First-principles data

Formula; Space group; System; Functional; Remark; Surface formation energy [J/m2]
Ag1 Pt5 Si1; P4/mmm, tetragonal; (112)-oriented surface; DFT-r2SCAN; -; 1.53
Ga1 Na1 O4 Si1; Pna21, orthorhombic; (201)-oriented surface; DFT-r2SCAN; may be polar; 1.06
Pd7 Te1; Fm-3m, cubic; (110)-oriented surface; DFT-PBEsol; -; 1.53
Cu6 Pd12 Pt1; R-3, rhombohedral; (0001)-oriented surface; DFT-r2SCAN; -; 1.54